DFT results

compound  system  method  remark  mean H-C ICOHP for added hydrogen bonded to 1 C [eV]  mean hydrogen–carbon bond order (ICOBI) for added hydrogen bound to 1 C
initially bare 4H-SiC(11-20) after adsorption of 3.7 HF per nm²  1.07 nm² surface cell  r2SCAN+rVV10  from a provisional projection  -8.05  0.88